{"compound": "PbGeO₃", "space_group": "C2/m, monoclinic", "system": "(001) face, 6.7 Å slab", "method": "GGA-PBEsol", "average distance from each atom to its closest neighbor [Å]": 1.954, "vertical distance between the film's topmost and bottommost nuclei [Å]": 4.293, "shortest interatomic distance [Å]": 1.859}
{"compound": "In", "system": "(111) film, about 9 Å thick, with Ta for the outermost In", "method": "GGA-PBEsol", "average distance from each atom to its closest neighbor [Å]": 2.866, "out-of-plane distance between the outermost atoms [Å]": 6.636, "distance from a substituted site to the nearest host atom in the film [Å]": 2.762}
{"compound": "Ti", "system": "(10-10) film, about 10 Å thick, with Ta for the outermost Ti", "method": "GGA-PBEsol", "average distance from each atom to its closest neighbor [Å]": 2.754, "out-of-plane distance between the outermost atoms [Å]": 7.704, "distance from a substituted site to the nearest host atom in the film [Å]": 2.746}
{"compound": "PdNi₃", "system": "film, in (110) orientation,, around 8 Å thick, {111} surface in the parent cubic setting, substitutional In on the outermost Pd sites", "method": "GGA-PBEsol", "average distance from each atom to its closest neighbor [Å]": 2.444, "out-of-plane distance between the outermost atoms [Å]": 7.077, "distance from a substituted site to the nearest host atom in the film [Å]": 2.603}
{"compound": "MnFe₆", "space_group": "C2/m, monoclinic", "system": "(001) face, 16.9 Å slab", "method": "GGA-PBE", "remark": "doubtful", "average distance from each atom to its closest neighbor [Å]": 2.452, "vertical distance between the film's topmost and bottommost nuclei [Å]": 16.21, "shortest interatomic distance [Å]": 2.430}
{"compound": "WN", "space_group": "P6₃mc, hexagonal", "system": "(101̄0) face, 10.1 Å slab", "method": "GGA-PBE", "average distance from each atom to its closest neighbor [Å]": 1.993, "vertical distance between the film's topmost and bottommost nuclei [Å]": 8.755, "shortest interatomic distance [Å]": 1.957}
{"compound": "ordered Sc₀.₈In₀.₂N", "space_group": "I4/m, tetragonal", "system": "(001) face, 6.8 Å slab", "method": "GGA-PBE", "average distance from each atom to its closest neighbor [Å]": 2.209, "vertical distance between the film's topmost and bottommost nuclei [Å]": 4.590, "shortest interatomic distance [Å]": 2.189}
{"compound": "SiC", "space_group": "Cm", "system": "(010) surface, 7.0 Å film", "method": "GGA-PBE", "average distance from each atom to its closest neighbor [Å]": 1.708, "vertical distance between the film's topmost and bottommost nuclei [Å]": 5.987, "shortest interatomic distance [Å]": 1.411}
{"compound": "SnGeSSe₃", "space_group": "Cm, monoclinic", "system": "freestanding sheet, 4L", "method": "PBE+D3(BJ)", "average distance from each atom to its closest neighbor [Å]": 2.545, "out-of-plane distance between the outermost atoms [Å]": 20.76, "mean spacing of neighbouring layers [Å]": 5.882}
{"compound": "InAlPSb", "space_group": "P3m1, trigonal", "system": "(112̄0) face, 6.4 Å slab", "method": "GGA-PBE", "average distance from each atom to its closest neighbor [Å]": 2.515, "vertical distance between the film's topmost and bottommost nuclei [Å]": 5.214, "shortest interatomic distance [Å]": 2.351}
{"compound": "InGaS2", "space_group": "R3m", "system": "sheet, 3 layers", "method": "r²SCAN+D3(BJ)", "average distance from each atom to its closest neighbor [Å]": 2.429, "out-of-plane distance between the outermost atoms [Å]": 20.91, "mean spacing of neighbouring layers [Å]": 8.006}
{"compound": "In2CO", "space_group": "R3m", "system": "(11-20) surface, 7.4 Å film", "method": "GGA-PBE", "average distance from each atom to its closest neighbor [Å]": 2.150, "vertical distance between the film's topmost and bottommost nuclei [Å]": 6.126, "shortest interatomic distance [Å]": 2.100}
{"compound": "IrRhNiAl3", "space_group": "P4mm", "system": "(110) surface, 4.2 Å film", "method": "GGA-PBE", "average distance from each atom to its closest neighbor [Å]": 2.522, "vertical distance between the film's topmost and bottommost nuclei [Å]": 2.244, "shortest interatomic distance [Å]": 2.476}
{"compound": "MnCo", "space_group": "P-6m2", "system": "(11-20) surface, 7.3 Å film", "method": "GGA-PBEsol", "remark": "doubtful", "average distance from each atom to its closest neighbor [Å]": 2.329, "vertical distance between the film's topmost and bottommost nuclei [Å]": 5.915, "shortest interatomic distance [Å]": 2.311}
{"compound": "FeNiB₂", "space_group": "Pmc2₁, orthorhombic", "system": "(010) face, 3.9 Å slab", "method": "GGA-PBEsol", "remark": "doubtful", "average distance from each atom to its closest neighbor [Å]": 1.862, "vertical distance between the film's topmost and bottommost nuclei [Å]": 2.663, "shortest interatomic distance [Å]": 1.717}
{"compound": "YSc₂N₃", "space_group": "Immm, orthorhombic", "system": "(010) face, 9.3 Å slab", "method": "GGA-PBEsol", "average distance from each atom to its closest neighbor [Å]": 2.214, "vertical distance between the film's topmost and bottommost nuclei [Å]": 7.033, "shortest interatomic distance [Å]": 2.175}